First-principles data

| formula | space group | theory | plasma frequency [eV] | rms Fermi velocity [×10⁵ m/s] | resistivity times mean free path [×10⁻¹⁶ Ω m²] | lowest plasma frequency [eV] | highest plasma frequency [eV] | resistivity times mean free path along best axis [×10⁻¹⁶ Ω m²] |
|---|---|---|---|---|---|---|---|---|
| RhSb | P63/mmc | r²SCAN | 6.33 | 8.29 | 10.3 | 5.31 | 6.79 | 8.96 |
| Nb2BC | Cmcm | r²SCAN | 4.77 | 5.51 | 13.0 | 4.50 | 4.98 | 12.6 |
| In3(BF4)2 | R-3m | r²SCAN | 2.20 | 4.49 | 48.8 | 0.01 | 2.69 | 32.6 |
| VP | Pnma | r²SCAN | 1.95 | 2.36 | 31.8 | 1.63 | 2.24 | 25.0 |